First-principles data

When trigonal CsV2WO8 (P-3m1) is calculated with r2SCAN+U, the calculated band gap of the insulating spin channel is 3.20 eV.
When monoclinic Ba2CaIn2As4 (C2/m) is calculated with r2SCAN+rVV10, the density of states effective mass for electrons is 0.40 m_0, the effective density of states at the conduction band edge at 300 K is 6.3e+18 cm^-3, the ΔE to next CB is 0.58 eV, the effective mass (holes) is 0.69 m_0, the hole DOS mass m_dh is 1.9 m_0 and the 300 K effective density of valence-band states N_V is 6.4e+19 cm^-3.